Computed values

WSnS4 (P-6m2) by rVV10 => formation enthalpy -0.45 eV/atom
ordered Mg<sub>0.5</sub>Cd<sub>0.25</sub>Zn<sub>0.25</sub>Se<sub>0.25</sub>S<sub>0.75</sub> (Cm, #8) by vdW-DF3-opt1 => formation enthalpy -1.11 eV/atom